Computed values

r²SCAN+rVV10 predicts that a neutral Pb vacancy defect (Vac_Pb) in CaPbTe₂ (P4/mmm) has a total magnetic moment change ΔM upon vacancy formation of 0.00 μ_B. r²SCAN gives Be₂Si₂As₃P (C2) a mass density of 3.73 g/cc, an energy relative to competing phases of 4 meV per atom and a cohesion energy of 3.94 eV atom⁻¹. HSE gives orthorhombic perovskite calcium titanate a calculated direct band gap of 3.93 eV. Measurements on it find a smallest direct gap of 3.5 eV (orthorhombic perovskite, Gamma-Gamma, approximate). r²SCAN predicts that Hf₆P₂N (C2/m) has a particle elongation (Gibbs–Wulff construction) of 1.09, a Wulff shape flatness of 1.08, a Wulff area fraction of the main facet family of 36 %, an area-weighted mean surface energy from the Wulff construction of 1.94 J m⁻², an energy of formation for a particle 5 nanometres in size of -0.912 eV atom⁻¹ and a sphericity of the equilibrium crystal shape of 0.93.